{"compound": "monoclinic LaBiCu2S4", "space_group": "Pm", "method": "r2SCAN", "low-frequency dielectric constant": 26.0}
{"compound": "tetragonal BeB2S4", "space_group": "I-4", "method": "r2SCAN", "low-frequency dielectric constant": 7.6}
{"compound": "Cs2TeS2", "space_group": "Cmc21", "method": "r²SCAN+rVV10", "low-frequency dielectric constant": 8.1}
{"compound": "Cs3Au3Sb2", "space_group": "R-3m", "method": "r²SCAN+rVV10", "low-frequency dielectric constant": 13.2}
{"compound": "chalcopyrite silver aluminium sulfide", "space_group": "I-42d", "method": "r2SCAN", "low-frequency dielectric constant": 7.6}
{"compound": "Ruddlesden–Popper Nd2Ti2O5S2", "method": "r2SCAN", "low-frequency dielectric constant": 87.2}
{"compound": "monoclinic NaSbP2S6", "space_group": "P21", "method": "r2SCAN", "low-frequency dielectric constant": 14.2}
{"compound": "stibioclaudetite (SbAsO3)", "space_group": "P21/c", "method": "HSE06+D3", "low-frequency dielectric constant": 9.3}
{"compound": "hexagonal SrThN2", "space_group": "P63/mmc", "method": "r²SCAN+rVV10", "low-frequency dielectric constant": 38.1}
{"compound": "tetragonal ordered K0.5Na0.5Cl", "space_group": "P4/mmm", "method": "r²SCAN+rVV10", "low-frequency dielectric constant": 8.8}
{"compound": "orthorhombic RbKPdTe2", "space_group": "Pmmn", "method": "r²SCAN+rVV10", "low-frequency dielectric constant": 9.8}
{"compound": "tetragonal HgGeTe5", "space_group": "I-4", "method": "r²SCAN+rVV10", "low-frequency dielectric constant": 33.6}